According to HISS, defect complex of an oxygen vacancy and an added nitrogen atom near the a-Al2O3/a-InGa3Zn2O8 heterointerface (1.2 Å into the amorphous Al2O3 from interface 1) (remark: one site in one model; not checked against measurements) has an energy gain on capture of a free N atom (positive if bound) without change of the charge state 0 of 5.23 eV and a binding energy of N relative to a free N atom (positive if bound), Fermi level at the CBM of amorphous InGa3Zn2O8 of 6.33 eV.

At the HSE06 level, N substituting for the Ge atom at a dangling-bond site (three Ge back bonds) near the Al2O3/Ge(001) interface (0.3 Å into the Ge from interface 1, the upper (001) face of Ge against Al2O3) (remark: one site in one model; this method missed its lab check) shows an E(0/-1) − E_V, with E_V of Ge of 0.61 eV.

At the ωB97M-V//ωB97X-D3(BJ) level, the gas-phase dissociative ionization e⁻ + Ru(PhEt)(C4H6) → Ru(PhEt) + 1,3-C4H6⁺ + 2 e⁻ (PhEt: ethylbenzene, ligand: butadiene) (remark: not checked against measurements) shows a 0 K thermochemical limit for the reaction of 12.20 eV.

At the RPBE-D3//r2SCAN+rVV10 level, InMe3 adsorbed on hydroxylated bixbyite In2O3(111), with 3.4 bridging OH per nm² (coverage 0.56 per nm², reacted: split into InC2H6 (on O) and CH3 (on O), 1 In-C bond opened) (remark: not checked against measurements; electrons probably enter the slab's conduction band, so it's sensitive to the cell and method; other products may be lower) shows a reaction energy for chemisorption from the gas, with reaction at the surface (negative = exothermic) of -1.54 eV.

According to PBEsol ΔSCF on r2SCAN+rVV10 geometries, a surface Ti atom (bonded to H and 5 N; 0.1 Å below the adsorbate-free surface's top heavy atom; one of 4 alike) beside reacted trisilylamine (rearranged) on bare (100) face of TiN (coverage 0.86 per nm²) (remark: its lab check passed, but had no case like this; its calibration, in a metal, may not carry over; other products may be lower) has a Ti 2p3/2 BE (vs. E_F, one-point calibration to experiment) of 454.71 eV.

According to r2SCAN, an In atom (neighbours O at 2.14, 2.14, 2.15, 2.16 and 2.18 Å; nearest metal Zn at 2.93 Å; 4.56 Å from the defect) at an O vacancy (charge +1; the missing O was bonded to 2 In and 1 Zn; nearest metals In at 2.0 Å, In at 2.1 Å, Zn at 2.3 Å, Zn at 2.9 Å and Ga at 3.6 Å) in amorphous oxide with a metal composition of In:Ga:Zn = 2:1:2 (remark: a learned potential made the glass; it may ionize in a larger cell; this form is never the stable one in HSE06) has a s-orbital spin population in the atom's PAW sphere of 0.004 electrons, a p-projected spin density integrated over the atomic PAW sphere of 0.000 electrons and a spin-up minus spin-down d occupation in the atom's PAW sphere of 0.000 electrons.

At the scalar-relativistic r2SCAN level, an isolated pair of neutral Pd and Lu atoms (lowest electronic state found) shows an ε_HOMO(R = 0.35 Å) of -4.01 eV, an ε_HOMO(R = 0.4 Å) of -2.61 eV, an ε_HOMO(R = 0.45 Å) of -3.43 eV, an ε_HOMO(R = 0.5 Å) of -3.37 eV, an ε_HOMO(R = 0.6 Å) of -3.10 eV and an ε_HOMO(R = 0.7 Å) of -3.63 eV.

At the HSE06 level, an O vacancy with added N near the interface of amorphous SiO2 on amorphous InGaZnO4 (2.2 Å into the amorphous InGaZnO4 from interface 1) (remark: one site in one model; a lower structure may be missing; a nearby site is lower; a lower state of another sort isn't counted; includes a wider rearrangement of the stack; an unsure charge correction; not checked against measurements) shows an E_reaction (passivation, N2 reservoir) at E_F = E_midgap of amorphous InGaZnO4, negative for exothermic of 1.84 eV and a passivation reaction energy with NH3 as source and 3/2 H2 as by-product, E_F at mid-gap of amorphous InGaZnO4 (negative if exothermic) of 2.95 eV.

At the CCSD(T)//ωB97X-D3(BJ) level, the gas-phase dissociative electron attachment e⁻ + InH2(NEtMe) → InH(NEtMe)⁻ + H (remark: not checked against measurements) shows a 0 K thermochemical limit for the reaction of 1.36 eV.

According to PBEsol, the (21-31) twin boundary in WC-type WC (remark: not checked against measurements) has a separation energy of 5.28 J/m².

At the HSE06 on r2SCAN geometries level, an O atom (bonded to 2 In and 1 Zn; to 2 In and 2 Zn without the defect; 2.35 Å from the defect) at an O vacancy (charge 0; the missing O was bonded to 2 In and 2 Zn; nearest metals In at 2.1 Å, Zn at 2.1 Å, Zn at 2.6 Å, In at 3.2 Å and In at 3.5 Å) in amorphous oxide with a metal composition of In:Ga:Zn = 4:2:3 (remark: such values missed their lab check; a learned potential made the glass; it may ionize in a larger cell; includes a lasting rearrangement of the glass) shows a NQCC C_Q for ¹⁷O of 5.95 MHz.

At the r2SCAN+rVV10 level, a C atom (bonded to 3 H and N; one of 4 alike) of intact adsorbed SiH2(NMe2)2 on bare NiAl(110) (coverage 1.08 per nm²) shows a min. C-H bond distance of 1.09 angstrom, a largest bonded C–H distance of 1.10 angstrom, a bonded C–N distance of 1.45 angstrom and a height above the topmost non-hydrogen atom of the adsorbate-free surface of 3.6 angstrom.

At the r2SCAN + Landauer transport level, the C54 TiSi2(001) / rock-salt TiN(001) junction (listed from the bottom up, matched at 7:15 surface cells, strained by up to 1.5%, each crystal's close-packed rows turned from the last one's by 2°, with a the shortest axis and c the longest) (remark: this method missed its lab check on sharp joins of pure metals; an idealized interface; a lower structure may exist) shows a specific resistance (resistance × area) of 2.09 fΩ m², a mean electron reflection coefficient for incidence from the bottom TiSi2 layer of 46.0 %, a mean R for electrons entering the interface from the upper TiN of 74.4 % and an area-normalised Landauer conductance, G/A of 0.2877 ×10¹⁵ S/m².

At the ωB97X-D3(BJ) level, the gas-phase reaction MoH2Cp2 + Si(NH2)4 → MoH(NH2)Cp2 + SiH(NH2)3 (second reactant: a molecular model of an amino group; surface modeled: silicon nitride) shows a d(Mo–N) of the new bond in the first product of 2.08 angstrom, a BO_Mayer(Mo–N) of the new bond in product 1 of 0.96, a q_Mo (Hirshfeld, product 1) of 0.47 e, a r(Si–H) for the bond formed in the second product of 1.49 angstrom, a Si-H Mayer BO (bond formed, product 2) of 0.95 and a Hirshfeld partial charge q(Si) in the second product of 0.42 e.

According to r2SCAN, interstitial arsenic diffusion in beta-silicon nitride (path: the lowest for long-range travel along one line, charge -1) (remark: not checked against measurements) has a migration energy ΔE_m of 0.42 eV, a volume of migration, defined as +∂E_m/∂p of -1.6 Å^3, a slope of migration energy vs. tensile biaxial strain in the (001) plane of 53 meV/%, a (∂E_m/∂ε)_min over orientations, uniaxial stress along [100], tension positive of -45 meV/% and a (∂E_m/∂ε)_max over orientations, uniaxial stress along [100], tension positive of 106 meV/%.

At the r2SCAN level, wurtzite-phase GaN ((0001) film at +1% biaxial strain) (remark: not checked against measurements) shows a kt² of 1.9 %.

According to r2SCAN, an In atom (with a share of the trapped electrons; neighbours O at 2.19, 2.21, 2.35 and 2.39 Å; nearest metal Ga at 2.83 Å; 3.14 Å from the defect) at interstitial H (charge -1; as a hydroxyl; nearest metals Ga at 2.5 Å, Ga at 2.6 Å, Ga at 2.6 Å, In at 2.9 Å and In at 2.9 Å) in amorphous oxide with a metal composition of In:Ga:Zn = 2:3:1 (remark: not checked against measurements; a learned potential made the glass; it may ionize in a larger cell; metals trap two of the electrons, and in HSE06 such forms are almost never as stable as charge +1; without the cell's charged background, about 0.2 eV higher per unit of positive charge; with the core hole its sign may differ) has an In 1s binding energy shift in the initial-state approximation, relative to the In mean in the pristine film of 0.07 eV and an In 1s binding energy shift without final-state effects, relative to the same atom in the absence of the defect of -0.16 eV.

According to r2SCAN+rVV10//rev-vdW-DF2, the reaction Mo(PhEt)* → Mo* + PhEt* on Mo(321) (PhEt: ethylbenzene) (remark: the same calculation in rev-vdW-DF2 missed its lab check; the barrier may be too low, as DFT didn't follow the whole path) has a forward barrier E_a,fwd, referenced to the adsorbed reactant of 0.93 eV.

According to PBE0-D3(BJ)//ωB97X-D3(BJ), MoBr4⁺ formation from gas-phase MoOBr4 (e⁻ + MoOBr4 → MoBr4⁺ + O + 2e⁻) (remark: not checked against measurements) has a 0 K thermochemical limit for the reaction of 12.78 eV.

At the PBEsol level, polar orthorhombic (Pca21) Hf0.5Zr0.5O2 with La on 6.25% of the cation sites and F on 3.12% of the anion sites (stress-free, one quasi-random Hf15Zr15La2O62F2 cell) shows a one third of the trace of the static dielectric tensor at fixed strain of 24.9, an ε_aa(0) at fixed strain, a being the long axis of 21.4, a strain-clamped static dielectric constant ε_bb of 27.2 and a low-frequency dielectric constant along [001], the polar axis, at constant strain of 26.3.

At the transition-state theory on HSE06-D3(BJ)//r2SCAN+rVV10 level, the reaction [C2H3O2]* + CoCp2 → C5H5* + [C2H3O2]Co(C5H5) (CoCp2 = bis(cyclopentadienyl)cobalt) at a full inhibitor layer of acetic acid (bound by AcOH + OH* → C2H3O2* + H2O; 3.4 per nm²) on non-crystalline SiO2 with 4.1 surface OH groups per square nanometer (1.45 nm² cell, gas at 10 Pa) (remark: not checked against measurements; a higher saddle may lie on the way; from a constrained structure, not a true saddle; one patch of a glass that a learned potential made; the slab has a lower form; with estimated vibrations) shows a log10 of the first-order rate constant for reaction of the adsorbed species, in s⁻¹, at 250 °C of -5.7.

According to PBEsol + a Boltzmann size-effect model, TaPd2 in Immm (averaged over orientations, single crystal with fully diffuse surfaces) (remark: not checked against measurements; its bulk resistivity comes from a calculation that missed its lab check) has an electrical resistivity as a 5 nm thin film at 295 K of 28.7 micro-ohm cm, an electrical resistivity as a 10 nm thin film at 295 K of 22.6 micro-ohm cm, an electrical resistivity as a 20 nm thin film at 295 K of 19.3 micro-ohm cm and an electrical resistivity as a 50 nm thin film at 295 K of 17.3 micro-ohm cm.

According to r2SCAN+rVV10, a C atom (in C2H3O2; bonded to 2 O and C) of reacted acetic acid (split into C2H3O2 (on Ga) and H (on O)) on clean (010) surface of β-Ga2O3 (coverage 0.73 per nm²) (remark: the surface is metastable, as it has a lower form; other products may be lower) has a min. C-O bond distance of 1.26 angstrom, a largest bonded C–O distance of 1.28 angstrom, a C–C bond length of 1.49 angstrom and a height above the topmost non-hydrogen atom of the adsorbate-free surface of 2.2 angstrom.

At the ωB97M-V with measured sublimation enthalpies level, the reaction Ru(cymene)(tmm)(g) + 9 H2(g) + 3 NH3(g) → Ru(s) + 3 HCN(g) + 11 CH4(g) (cymene: p-cymene, tmm: trimethylenemethane) (remark: this method missed its lab check) shows a reaction enthalpy at 298 K of -5.26 eV.